Calculated properties

MgTi$_5$Ir$_6$ in Immm | r²SCAN | interband ε$_2$ at 0.5 eV: 25 | interband ε$_2$ at 0.75 eV: 16 | interband ε$_2$ at 1 eV: 19 | interband ε$_2$ at 1.25 eV: 21 | interband ε$_2$ at 1.5 eV: 23 | interband ε$_2$ at 2 eV: 31
CuIn$_3$ in Pnma | r²SCAN | interband ε$_2$ at 3 eV: 5.7 | interband ε$_2$ at 5 eV: 2.4
CaYZn$_4$ in Immm | r²SCAN | interband ε$_2$ at 0.5 eV: 87 | interband ε$_2$ at 0.75 eV: 77 | interband ε$_2$ at 1 eV: 36 | interband ε$_2$ at 1.25 eV: 21 | interband ε$_2$ at 1.5 eV: 15 | interband ε$_2$ at 2 eV: 7.9
BaMg$_4$Au$_2$ in P4$_2$/mnm | r²SCAN | interband ε$_2$ at 3 eV: 6.8 | interband ε$_2$ at 5 eV: 3.3
Rh$_5$Ir$_7$ in C2/m | r²SCAN | interband ε$_2$ at 3 eV: 20 | interband ε$_2$ at 5 eV: 5.7
Ti$_2$Sn in I4/mmm | r²SCAN | interband ε$_2$ at 3 eV: 15 | interband ε$_2$ at 5 eV: 10
CoSeI in Pmmn | r²SCAN+rVV10 | interband ε$_2$ at 0.5 eV: 12 | interband ε$_2$ at 0.75 eV: 8.0 | interband ε$_2$ at 1 eV: 10 | interband ε$_2$ at 1.25 eV: 8.2 | interband ε$_2$ at 1.5 eV: 8.8 | interband ε$_2$ at 2 eV: 12
Sr$_4$CaB$_3$N$_6$ in Im$\bar{3}$m | r²SCAN | interband ε$_2$ at 3 eV: 0.29 | interband ε$_2$ at 5 eV: 3.9
W3Al4 in I4/mmm | r²SCAN | interband ε$_2$ at 0.5 eV: 44 | interband ε$_2$ at 0.75 eV: 29 | interband ε$_2$ at 1 eV: 24 | interband ε$_2$ at 1.25 eV: 20 | interband ε$_2$ at 1.5 eV: 12 | interband ε$_2$ at 2 eV: 13
AGSe (AgGaSe$_2$) in Pmn2$_1$ | r²SCAN+rVV10 | interband ε$_2$ at 3 eV: 4.4 | interband ε$_2$ at 5 eV: 7.5
YScCS in R3m | r²SCAN | interband ε$_2$ at 3 eV: 5.1 | interband ε$_2$ at 5 eV: 8.1
Bi$_3$InTe$_4$ in I4/mmm | r²SCAN+rVV10 | interband ε$_2$ at 0.5 eV: 62 | interband ε$_2$ at 0.75 eV: 63 | interband ε$_2$ at 1 eV: 64 | interband ε$_2$ at 1.25 eV: 33 | interband ε$_2$ at 1.5 eV: 19 | interband ε$_2$ at 2 eV: 19
K$_2$NiBr$_6$ in Fm$\bar{3}$m | r²SCAN+U+rVV10 | interband ε$_2$ at 3 eV: 2.3 | interband ε$_2$ at 5 eV: 0.66
strontium digallide (SrGa$_2$) in Imma | r²SCAN | interband ε$_2$ at 3 eV: 20 | interband ε$_2$ at 5 eV: 4.2
YAg$_6$Ge$_2$ in P4/mmm | r²SCAN | interband ε$_2$ at 0.5 eV: 86 | interband ε$_2$ at 0.75 eV: 67 | interband ε$_2$ at 1 eV: 31 | interband ε$_2$ at 1.25 eV: 23 | interband ε$_2$ at 1.5 eV: 19 | interband ε$_2$ at 2 eV: 13
Mg$_2$GaBi in P4/mmm | r²SCAN | interband ε$_2$ at 0.5 eV: 57 | interband ε$_2$ at 0.75 eV: 44 | interband ε$_2$ at 1 eV: 79 | interband ε$_2$ at 1.25 eV: 28 | interband ε$_2$ at 1.5 eV: 15 | interband ε$_2$ at 2 eV: 17
MgZnGa$_3$ in P2$_1$/m | r²SCAN | interband ε$_2$ at 0.5 eV: 118 | interband ε$_2$ at 0.75 eV: 105 | interband ε$_2$ at 1 eV: 95 | interband ε$_2$ at 1.25 eV: 77 | interband ε$_2$ at 1.5 eV: 55 | interband ε$_2$ at 2 eV: 28
RuRhAl2 in P4/mmm | r²SCAN | interband ε$_2$ at 0.5 eV: 31 | interband ε$_2$ at 0.75 eV: 15 | interband ε$_2$ at 1 eV: 11 | interband ε$_2$ at 1.25 eV: 8.8 | interband ε$_2$ at 1.5 eV: 7.7 | interband ε$_2$ at 2 eV: 9.1
MoPd2Ag in P4/mmm | r²SCAN | interband ε$_2$ at 0.5 eV: 71 | interband ε$_2$ at 0.75 eV: 54 | interband ε$_2$ at 1 eV: 41 | interband ε$_2$ at 1.25 eV: 35 | interband ε$_2$ at 1.5 eV: 27 | interband ε$_2$ at 2 eV: 25
Mg$_3$IrZn$_2$ in P2/m | r²SCAN | interband ε$_2$ at 0.5 eV: 49 | interband ε$_2$ at 0.75 eV: 51 | interband ε$_2$ at 1 eV: 46 | interband ε$_2$ at 1.25 eV: 44 | interband ε$_2$ at 1.5 eV: 33 | interband ε$_2$ at 2 eV: 23
ScHf$_2$Pd$_9$ in P4/mmm | r²SCAN | interband ε$_2$ at 3 eV: 23 | interband ε$_2$ at 5 eV: 7.7
Sc$_2$Pd$_6$Pt in Fmmm | r²SCAN | interband ε$_2$ at 3 eV: 16 | interband ε$_2$ at 5 eV: 7.8
Zr$_4$InAlC$_2$ in P$\bar{6}$m2 | r²SCAN | interband ε$_2$ at 0.5 eV: 22 | interband ε$_2$ at 0.75 eV: 24 | interband ε$_2$ at 1 eV: 24 | interband ε$_2$ at 1.25 eV: 17 | interband ε$_2$ at 1.5 eV: 19 | interband ε$_2$ at 2 eV: 16
YFeRuP$_2$ in I$\bar{4}$m2 | r²SCAN | interband ε$_2$ at 0.5 eV: 27 | interband ε$_2$ at 0.75 eV: 30 | interband ε$_2$ at 1 eV: 26 | interband ε$_2$ at 1.25 eV: 18 | interband ε$_2$ at 1.5 eV: 18 | interband ε$_2$ at 2 eV: 16